Crystal	Space group	System	Method	Result
Zr6C3N2	C2/m	(110) surface, d_slab = 4.7 Å	r²SCAN	average nearest-neighbour interatomic distance 2.151 Å; film thickness t from the outermost nuclear positions 3.621 Å; shortest nearest-neighbor distance 2.122 Å
TlRbO	C2/m	(010) surface, d_slab = 11.0 Å	r²SCAN	γ_surf 0.33 J/m^2
TlScGeCl6	P312	(11-20) surface, d_slab = 13.4 Å	HSE	E_vac − E_VBM 7.39 eV
silver thioaluminate	P3m1	substitutional Cd impurity at the Ag site, site fraction 1/9	r²SCAN	lattice parameter a 3.529 Å; unit-cell parameter c 6.877 Å; mean dopant–neighbour distance over the 4 closest atoms 2.661 Å; relative change in volume per atom 1.058 %